Calculated properties

| Formula | Space group | Theory | Magnetic moment [Bohr magnetons per atom] |
|---|---|---|---|
| rhombohedral Al3O6V | R3 | DFT (PBE) | 0.0 |